Compound	Case	Functional	Remark	Result
the aqueous cleavage of the Si-Ge bond of Si(OH)3-GeH3 (a cluster model of SiGe) by water (helped by H3PO4)	3 further explicit waters, etchant at 1 mol/L, an alternative to the lowest path found, associative path	PBE0-D3(BJ)/SMD//B3LYP-D4	this method missed its lab check; ωB97M-V's barriers for Ge and SiGe are far above those from measured etch rates	Gibbs energy of activation at 25 °C taken as the largest increase from the reactants or any preceding minimum 92.4 kJ mol⁻¹
the aqueous cleavage of the Sn-O bond of Sn(OH)3-OSn(OH)3 (a cluster model of SnO2) by OH⁻	3 further explicit waters, etchant at 1 mol/L, hydrolysis	PBE0-D3(BJ)/SMD//B3LYP-D4	this method missed its lab check; the metal has fewer neighbors than in many solids, so may react far more easily than its film; the metal may hold too few waters; ωB97M-V's barriers on metals are below measured ones; forms with a further bridge, which can be much lower, were left out	Gibbs energy of activation at 25 °C taken as the largest increase from the reactants or any preceding minimum 42.7 kJ mol⁻¹; common logarithm of the transition-state theory (TST) rate per bond per second in 1 molar etchant at 25 °C 5.3